First-principles data

F<sub>6</sub>Na<sub>2</sub>Th (10-10) surface in P-62m, no. 189, 10.4 Å film by r2SCAN meta-GGA => calculated band gap 7.24 eV
Al<sub>2</sub>NP (11-20) surface in R3m, no. 160, 6.9 Å film by GGA-PBEsol => surface energy 0.58 J/m2
ISbSe in Pnma, no. 62, I-site Te, 1 in 8 by r2SCAN meta-GGA => net spin moment of the cell 1 μB, largest spin moment on one atom 0.393 μB
KSbSe<sub>2</sub> (001) surface in P2/c, no. 13, 6.3 Å film by GGA-PBE => electron affinity 3.78 eV